Formula; Space group; Case; Functional; Remark; Result
Ca3Hg3As2P; #143; -; PBE; -; density of states within about 0.4 eV of the Fermi energy 0.389 states/eV per atom
SbI3Cl7F; #1; -; LDA; -; reciprocal of the direction-averaged inverse hole effective mass 3.044 m_e
CoCuO4; #65; (100)-oriented surface, 12.1 Å slab; MACE-MPA-0 (machine-learned potential); -; γ_surf 0.63 J m-2
Ga2SeS; R3m; sheet, 1 layer; PBE+rVV10L; doubtful; EA 4.00 eV
ordered Na0.5Li0.5BaCa2N; #38; -; PBE; -; density of states within about 0.4 eV of the Fermi energy 0.674 states/eV per atom
Sn3PtSe8; #164; -; r2SCAN; doubtful: it includes the strain energy of another functional's geometry; heat of formation -0.42 eV per atom
ordered W0.5Mo0.5Ge0.5Si1.5; #99; substitutional Al on the Ge site, substituted fraction x = 1/4; PBE; -; density of states within about 0.4 eV of the Fermi energy 0.191 states/eV per atom
MoNbS2Se2; P3m1; neutral Mo vacancy, 24-atom cell, from the pure elements; LDA; doubtful: it includes the strain energy of another functional's geometry; defect formation energy 5.56 eV